Computed values

With r²SCAN+rVV10, we obtain for TaAu3Po4 (P-43m) a mean Bader effective charge Q_B of Ta of 1.34 e, a mean Bader effective charge Q_B of Au of -0.52 e and a mean Bader effective charge Q_B of Po of 0.06 e.
With r²SCAN+U, we obtain for CrSnO4 (C2/m) a mean Bader effective charge Q_B of Cr of 2.12 e, a mean Bader effective charge Q_B of Sn of 2.62 e and a mean Bader effective charge Q_B of O of -1.18 e.
Calculations on CaZr4Zn5 (P4/mmm) with r2SCAN yield a mean Bader effective charge Q_B of Ca of 1.28 e, a mean Bader effective charge Q_B of Zr of 1.11 e and a mean Bader effective charge Q_B of Zn of -1.14 e.
Calculations on Zr4SiC2P (P-6m2) with r2SCAN yield a mean Bader effective charge Q_B of Zr of 1.77 e, a mean Bader effective charge Q_B of Si of -1.24 e, a mean Bader effective charge Q_B of C of -2.14 e and a mean Bader effective charge Q_B of P of -1.57 e.
Calculations on Cs2SnI5Cl (I4mm) with r²SCAN+rVV10 yield a mean Bader effective charge Q_B of Cs of 0.85 e, a mean Bader effective charge Q_B of Sn of 1.47 e, a mean Bader effective charge Q_B of I of -0.50 e and a mean Bader effective charge Q_B of Cl of -0.66 e.
Calculations on ScRhIn2 (I4/mmm) with r2SCAN yield a mean Bader effective charge Q_B of Sc of 1.52 e, a mean Bader effective charge Q_B of Rh of -1.11 e and a mean Bader effective charge Q_B of In of -0.20 e.
With r²SCAN+U+rVV10, we obtain for Cs3MnCl7 (P4/mbm) a mean Bader effective charge Q_B of Cs of 0.88 e, a mean Bader effective charge Q_B of Mn of 1.67 e and a mean Bader effective charge Q_B of Cl of -0.61 e.
Calculations on BaNbF6 (P-1) with r2SCAN yield a mean Bader effective charge Q_B of Ba of 1.78 e, a mean Bader effective charge Q_B of Nb of 2.72 e and a mean Bader effective charge Q_B of F of -0.75 e.
Calculations on Ca3Hf2TiAs6 (C2/m) with r2SCAN yield a mean Bader effective charge Q_B of Ca of 1.41 e, a mean Bader effective charge Q_B of Hf of 1.88 e, a mean Bader effective charge Q_B of Ti of 1.60 e and a mean Bader effective charge Q_B of As of -1.60 e.
Calculations on C7H11NO5 (P-1) with r²SCAN+rVV10 yield a mean Bader effective charge Q_B of C of 0.53 e, a mean Bader effective charge Q_B of H of 0.36 e, a mean Bader effective charge Q_B of O of -1.27 e and a mean Bader effective charge Q_B of N of -1.34 e.
With r2SCAN, we obtain for GdBiF6 (Amm2) a mean Bader effective charge Q_B of Gd of 2.39 e, a mean Bader effective charge Q_B of Bi of 2.31 e and a mean Bader effective charge Q_B of F of -0.78 e.
Calculations on BaAuSn2 (Cmcm) with r2SCAN yield a mean Bader effective charge Q_B of Ba of 1.29 e, a mean Bader effective charge Q_B of Au of -1.08 e and a mean Bader effective charge Q_B of Sn of -0.11 e.